Computed values

Within HSE06, Te migration by the vacancy mechanism in 4H-SiC (P63mc) (path: the lowest for long-range travel within one plane, on Si's site, paired with a vacancy of Si, charge -2) (remark: not checked against measurements) is found to have a minimum eigenvalue of ΔP_ij = P_ij(saddle) − ⟨P_ij(ground state)⟩, averaged over orientations, P being the elastic dipole tensor (positive for expansion) of -2.6 eV, an intermediate principal component of the activation elastic dipole, saddle point minus orientation-averaged ground state (positive if it expands the crystal) of 4.9 eV and a largest eigenvalue of ΔP_ij = P_ij(saddle) − ⟨P_ij(ground state)⟩ averaged over orientations (positive for lattice expansion) of 22.0 eV.
Within HSE06, Si migration by the vacancy mechanism in monoclinic HfO2 (P21/c) (path: the lowest for long-range travel along one line, on Hf's site, paired with a vacancy of Hf, charge -4) (remark: a rival form or path lies close; not checked against measurements) is found to have a minimum eigenvalue of ΔP_ij = P_ij(saddle) − ⟨P_ij(ground state)⟩, averaged over orientations, P being the elastic dipole tensor (positive for expansion) of -30.4 eV, an intermediate principal component of the activation elastic dipole, saddle point minus orientation-averaged ground state (positive if it expands the crystal) of -16.1 eV and a largest eigenvalue of ΔP_ij = P_ij(saddle) − ⟨P_ij(ground state)⟩ averaged over orientations (positive for lattice expansion) of 1.7 eV.